{"formula": "surface reaction CpAl(CH3CH(CH2)CH3)2(ads) → Al(CH3CH(CH2)CH3)2(ads) + Cp(ads) on Al/Ru-terminated RuAl(110)", "xc": "harmonic transition-state theory on r2SCAN+rVV10//rev-vdW-DF2", "remark": "the same calculation in rev-vdW-DF2 missed its lab check on barriers; an adsorbate's ring lies on the surface, and has nearly left its metal; the slab's lower magnetic state isn't used", "decadic logarithm of the forward rate coefficient in s⁻¹ at 200 °C": 8.9, "decadic logarithm of the forward rate coefficient in s⁻¹ at 300 °C": 9.8, "decadic logarithm of the forward rate coefficient in s⁻¹ at 400 °C": 10.5}
{"formula": "reaction Ir(C2H4)2(Cp)* → Ir(C2H4)2* + (Cp)* on Ir(100)", "xc": "harmonic transition-state theory on RPBE//rev-vdW-DF2", "remark": "DFT didn't follow the whole path", "decadic logarithm of the forward rate coefficient in s⁻¹ at 200 °C": 10.6, "decadic logarithm of the forward rate coefficient in s⁻¹ at 300 °C": 10.9, "decadic logarithm of the forward rate coefficient in s⁻¹ at 400 °C": 11.1, "base-10 logarithm of the reactive sticking coefficient at 300 °C": -7.5}
{"formula": "cyclo[CCCHCH2CHCCHCH](ads) → CCHCH2CHCCHCHC(ads) on Pt(111)", "xc": "harmonic transition-state theory on r2SCAN+rVV10//rev-vdW-DF2", "remark": "the same calculation in rev-vdW-DF2 missed its lab check on barriers", "decadic logarithm of the forward rate coefficient in s⁻¹ at 200 °C": 2.8, "decadic logarithm of the forward rate coefficient in s⁻¹ at 300 °C": 4.7, "decadic logarithm of the forward rate coefficient in s⁻¹ at 400 °C": 6.0, "300 °C reverse rate constant, log10(k/s⁻¹)": -2.9}
{"formula": "reaction MoO2(acac)2* → MoO2(acac)* + acac* on Mo(110) precovered with 9.1 O per nm²", "case": "1.75 nm² cell, acac: acetylacetonate", "xc": "harmonic transition-state theory on RPBE//rev-vdW-DF2", "remark": "the barrier may be too high, as the path starts above the reactants' lowest state; DFT didn't follow the whole path; may be too fast, as any rise to the separated fragments isn't counted", "decadic logarithm of the forward rate coefficient in s⁻¹ at 200 °C": 6.3, "decadic logarithm of the forward rate coefficient in s⁻¹ at 300 °C": 7.8, "decadic logarithm of the forward rate coefficient in s⁻¹ at 400 °C": 8.8, "common logarithm of the reaction probability per surface collision from the gas phase at 300 °C, layer blocking not included": -3.6}
{"formula": "F elimination from adsorbed SiF4 to adsorbed SiF3 on Si-terminated Mo3Si(110) already carrying 14.8 F/nm²", "case": "1.35 nm² cell", "xc": "harmonic transition-state theory on r2SCAN+rVV10//rev-vdW-DF2", "remark": "the same calculation in rev-vdW-DF2 missed its lab check on clean surfaces' barriers; the surface itself rearranges; the layer rearranges into a lower form than its reference; the layer has a lower arrangement that the search missed; the barrier may be too high, as the path starts above the reactants' lowest state; counts from the reactant's rearranged layer; the top may be too high, as its layer is in a higher form than the reactant's; may include a further rebuilding of the surface", "decadic logarithm of the forward rate coefficient in s⁻¹ at 200 °C": -14.8, "decadic logarithm of the forward rate coefficient in s⁻¹ at 300 °C": -10.4, "decadic logarithm of the forward rate coefficient in s⁻¹ at 400 °C": -7.2}
{"formula": "reaction chd* → cyclo[CH2CHCHCHCHCH]* + H* on Rh(111) precovered with 1.9 acac per nm²", "case": "1.57 nm² cell, acac: acetylacetonate, chd: 1,3-cyclohexadiene", "xc": "harmonic transition-state theory on optB88-vdW//rev-vdW-DF2", "remark": "the same calculation in rev-vdW-DF2 missed its lab check on clean surfaces' barriers; may be too fast, as any rise to the separated fragments isn't counted", "decadic logarithm of the forward rate coefficient in s⁻¹ at 200 °C": 9.5, "decadic logarithm of the forward rate coefficient in s⁻¹ at 300 °C": 10.1, "decadic logarithm of the forward rate coefficient in s⁻¹ at 400 °C": 10.6}
{"formula": "surface reaction CH3N* → CH3* + N* over θ-CuAl2(101) (Al/Cu termination)", "xc": "harmonic transition-state theory on RPBE//rev-vdW-DF2", "decadic logarithm of the forward rate coefficient in s⁻¹ at 200 °C": -9.0, "decadic logarithm of the forward rate coefficient in s⁻¹ at 300 °C": -5.1, "decadic logarithm of the forward rate coefficient in s⁻¹ at 400 °C": -2.3}
{"formula": "reaction Ru(CH3CH)Cp(CO)2* → RuCp(CO)2* + CH3CH* on Ru(10-11)", "xc": "harmonic transition-state theory on optB88-vdW//rev-vdW-DF2", "remark": "the same calculation in rev-vdW-DF2 missed its lab check on barriers; an adsorbate's ring lies on the surface, and has nearly left its metal; a lower path, on which other bonds change too, may exist", "decadic logarithm of the forward rate coefficient in s⁻¹ at 200 °C": 11.2, "decadic logarithm of the forward rate coefficient in s⁻¹ at 300 °C": 11.6, "decadic logarithm of the forward rate coefficient in s⁻¹ at 400 °C": 11.8}
{"formula": "Rh(CH2CHCH2)(CO)2(ad) → Rh(CH2CHCH)(CO)2(ad) + H(ad) on Al/Rh-terminated RhAl(110) precovered with 15.8 × 10¹⁴ Al atoms/cm²", "case": "1.01 nm² cell", "xc": "harmonic transition-state theory on r2SCAN+rVV10//rev-vdW-DF2", "remark": "the same calculation in rev-vdW-DF2 missed its lab check on clean surfaces' barriers; the surface itself rearranges; may be too fast, as any rise to the separated fragments isn't counted", "decadic logarithm of the forward rate coefficient in s⁻¹ at 200 °C": -3.5, "decadic logarithm of the forward rate coefficient in s⁻¹ at 300 °C": -0.6, "decadic logarithm of the forward rate coefficient in s⁻¹ at 400 °C": 1.4, "base-10 logarithm of the reactive sticking coefficient at 300 °C": -3.0}
{"formula": "reaction Zr(CH3)CpCl2* → ZrCpCl2* + CH3* on Al-terminated D023-ZrAl3(110)", "xc": "harmonic transition-state theory on rev-vdW-DF2", "remark": "this method missed its lab check on barriers", "decadic logarithm of the forward rate coefficient in s⁻¹ at 200 °C": 12.2, "decadic logarithm of the forward rate coefficient in s⁻¹ at 300 °C": 12.3, "decadic logarithm of the forward rate coefficient in s⁻¹ at 400 °C": 12.4, "log10 kb (s⁻¹ per site, unit coverages) at 300 °C": 6.8}
{"formula": "SiCl4* → SiCl3* + Cl* over Si-terminated NiSi2(111) in the presence of 1.7 PF3 per nm²", "case": "1.15 nm² cell", "xc": "harmonic transition-state theory on rev-vdW-DF2", "remark": "this method missed its lab check on clean surfaces' barriers; only an estimate, as no saddle converged; may be too fast, as any rise to the separated fragments isn't counted", "decadic logarithm of the forward rate coefficient in s⁻¹ at 200 °C": 7.4, "decadic logarithm of the forward rate coefficient in s⁻¹ at 300 °C": 8.3, "decadic logarithm of the forward rate coefficient in s⁻¹ at 400 °C": 8.9}
{"formula": "AlI2* + NiCl2* → AlClI2* + NiCl* step on the (10-11) surface of Ni2Al3 with Al termination", "xc": "harmonic transition-state theory on RPBE//rev-vdW-DF2", "remark": "close to its periodic image, so may depend on the cell's size; the barrier may be far too high, as the top wasn't joined to the reactant; no saddle, as the path falls straight to the products", "log10 of the forward reaction rate per site in s⁻¹ at unit coverages and 200 °C": 1.9, "log10 of the forward reaction rate per site in s⁻¹ at unit coverages and 300 °C": 3.7, "log10 of the forward reaction rate per site in s⁻¹ at unit coverages and 400 °C": 4.9, "log10 kb (s⁻¹ per site, unit coverages) at 300 °C": 1.8}
{"formula": "Si3H8* → SiH3SiHSiH3* + H* step on Si-terminated CoSi2(111) at an acetylacetonate (acac) precoverage of 3.4 nm⁻²", "case": "1.49 nm² cell, acac: acetylacetonate", "xc": "harmonic transition-state theory on r2SCAN+rVV10//rev-vdW-DF2", "remark": "the same calculation in rev-vdW-DF2 missed its lab check on clean surfaces' barriers; the layer has a lower arrangement that the search missed; the barrier may be too high, as the path starts above the reactants' lowest state; the surface itself rearranges; the layer rearranges into a higher form than its reference, and a lower one may exist; the barrier may be too low, as DFT didn't follow the whole path", "decadic logarithm of the forward rate coefficient in s⁻¹ at 200 °C": 13.0, "decadic logarithm of the forward rate coefficient in s⁻¹ at 300 °C": 13.0, "decadic logarithm of the forward rate coefficient in s⁻¹ at 400 °C": 12.8, "common logarithm of the reaction probability per surface collision from the gas phase at 300 °C, layer blocking not included": -0.8}
{"formula": "Ni(C2H4)Cl* dissociation into NiCl* and C2H4* on Ni(111)", "xc": "harmonic transition-state theory on rev-vdW-DF2", "remark": "this method missed its lab check on barriers", "decadic logarithm of the forward rate coefficient in s⁻¹ at 200 °C": 7.5, "decadic logarithm of the forward rate coefficient in s⁻¹ at 300 °C": 8.3, "decadic logarithm of the forward rate coefficient in s⁻¹ at 400 °C": 8.8, "log10 kb (s⁻¹ per site, unit coverages) at 300 °C": 11.4}
{"formula": "the reaction Si2H6* → SiH3SiH2* + H* on Si-terminated tetragonal MoSi2(112) precovered with 4.0 PF3 per nm²", "case": "1.24 nm² cell", "xc": "harmonic transition-state theory on optB88-vdW//rev-vdW-DF2", "remark": "the same calculation in rev-vdW-DF2 missed its lab check on clean surfaces' barriers; the surface itself rearranges; the layer rearranges into a lower form than its reference; an adsorbed state may be short-lived; the layer has a lower arrangement that the search missed; counts from the reactant's rearranged layer; the top may be too high, as its layer is in a higher form than the reactant's; the search may have missed a lower arrangement of the layer", "decadic logarithm of the forward rate coefficient in s⁻¹ at 200 °C": 6.3, "decadic logarithm of the forward rate coefficient in s⁻¹ at 300 °C": 7.3, "decadic logarithm of the forward rate coefficient in s⁻¹ at 400 °C": 7.9}
{"formula": "reaction Ti(cyclo[CCHCHCHCH])(CH3)2(Cp)* → Ti(CH3)2(Cp)* + cyclo[CCHCHCHCH]* on Si/Ti-terminated Ti5Si3(0001)", "xc": "harmonic transition-state theory on RPBE//rev-vdW-DF2", "remark": "the program warned about an electronic state; an adsorbate's ring lies on the surface, and has nearly left its metal", "decadic logarithm of the forward rate coefficient in s⁻¹ at 200 °C": 1.1, "decadic logarithm of the forward rate coefficient in s⁻¹ at 300 °C": 3.2, "decadic logarithm of the forward rate coefficient in s⁻¹ at 400 °C": 4.7}
{"formula": "elementary step CH3NCH* → CH2NCH* + H* on the Al/Cu-terminated η2-CuAl(001) surface, with cell axes ordered b < c < a", "xc": "harmonic transition-state theory on r2SCAN+rVV10//rev-vdW-DF2", "remark": "the same calculation in rev-vdW-DF2 missed its lab check on barriers; the barrier may be too low, as DFT didn't follow the whole path", "decadic logarithm of the forward rate coefficient in s⁻¹ at 200 °C": 0.8, "decadic logarithm of the forward rate coefficient in s⁻¹ at 300 °C": 2.8, "decadic logarithm of the forward rate coefficient in s⁻¹ at 400 °C": 4.2, "log10 kb (s⁻¹ per site, unit coverages) at 300 °C": 7.0}
{"formula": "the reaction Hf(NH2)Br2* → Hf(NH2)Br* + Br* on Hf/N-terminated HfN(100)", "xc": "harmonic transition-state theory on RPBE//rev-vdW-DF2", "decadic logarithm of the forward rate coefficient in s⁻¹ at 200 °C": 10.3, "decadic logarithm of the forward rate coefficient in s⁻¹ at 300 °C": 10.7, "decadic logarithm of the forward rate coefficient in s⁻¹ at 400 °C": 10.9, "log10 kb (s⁻¹ per site, unit coverages) at 300 °C": 8.3}
{"formula": "reaction Sc(N(CH3)2)* → Sc* + N(CH3)2* on Sc/Si-terminated ScSi(010) (axes c < a < b)", "xc": "harmonic transition-state theory on optB88-vdW//rev-vdW-DF2", "remark": "the same calculation in rev-vdW-DF2 missed its lab check on barriers; only an estimate, as no saddle converged", "decadic logarithm of the forward rate coefficient in s⁻¹ at 200 °C": 1.5, "decadic logarithm of the forward rate coefficient in s⁻¹ at 300 °C": 3.4, "decadic logarithm of the forward rate coefficient in s⁻¹ at 400 °C": 4.7, "log10 kb (s⁻¹ per site, unit coverages) at 300 °C": 10.8}
{"formula": "elementary step cyclo[C(CH3)(SiI)CHCHCHCH]* → (MeCp)* + SiI* on Si-terminated (210) HfSi in the b < c < a axis convention", "xc": "harmonic transition-state theory on RPBE//rev-vdW-DF2", "decadic logarithm of the forward rate coefficient in s⁻¹ at 200 °C": 7.3, "decadic logarithm of the forward rate coefficient in s⁻¹ at 300 °C": 8.3, "decadic logarithm of the forward rate coefficient in s⁻¹ at 400 °C": 9.0, "log10 kb (s⁻¹ per site, unit coverages) at 300 °C": 5.4}
{"formula": "the reaction TiCpCl3* + SiI3* → TiCpCl2* + SiClI3* on Si-terminated C49-TiSi2(021) (axes a < c < b)", "xc": "harmonic transition-state theory on r2SCAN+rVV10//rev-vdW-DF2", "remark": "the same calculation in rev-vdW-DF2 missed its lab check on barriers; an adsorbed state has a lower form, perhaps behind a barrier; the surface itself rearranges; an adsorbate has partly split; only an estimate, as no saddle converged; further bonds break past the saddle", "log10 of the forward reaction rate per site in s⁻¹ at unit coverages and 200 °C": 4.3, "log10 of the forward reaction rate per site in s⁻¹ at unit coverages and 300 °C": 5.6, "log10 of the forward reaction rate per site in s⁻¹ at unit coverages and 400 °C": 6.6}
{"formula": "splitting of SiClN(CH3)2* into N(CH3)2* and SiCl* on the (010) face of NiSi terminated by nickel and silicon (b the shortest axis, c the longest)", "xc": "harmonic transition-state theory on r2SCAN+rVV10//rev-vdW-DF2", "remark": "the same calculation in rev-vdW-DF2 missed its lab check on barriers", "decadic logarithm of the forward rate coefficient in s⁻¹ at 200 °C": 9.7, "decadic logarithm of the forward rate coefficient in s⁻¹ at 300 °C": 10.4, "decadic logarithm of the forward rate coefficient in s⁻¹ at 400 °C": 10.8, "log10 kb (s⁻¹ per site, unit coverages) at 300 °C": 11.2}
{"formula": "the reaction AlH2* + NiCl2* → AlH2Cl* + NiCl* on Al-terminated NiAl(100)", "xc": "harmonic transition-state theory on rev-vdW-DF2", "remark": "this method missed its lab check on barriers", "log10 of the forward reaction rate per site in s⁻¹ at unit coverages and 200 °C": 8.0, "log10 of the forward reaction rate per site in s⁻¹ at unit coverages and 300 °C": 8.7, "log10 of the forward reaction rate per site in s⁻¹ at unit coverages and 400 °C": 9.2}
{"formula": "the reaction SiBr2I* → SiBr2* + I* on Si-terminated Mo5Si3(110)", "xc": "harmonic transition-state theory on optB88-vdW//rev-vdW-DF2", "remark": "the same calculation in rev-vdW-DF2 missed its lab check on barriers; further bonds break past the saddle", "decadic logarithm of the forward rate coefficient in s⁻¹ at 200 °C": 11.1, "decadic logarithm of the forward rate coefficient in s⁻¹ at 300 °C": 11.4, "decadic logarithm of the forward rate coefficient in s⁻¹ at 400 °C": 11.6, "log10 kb (s⁻¹ per site, unit coverages) at 300 °C": 1.8}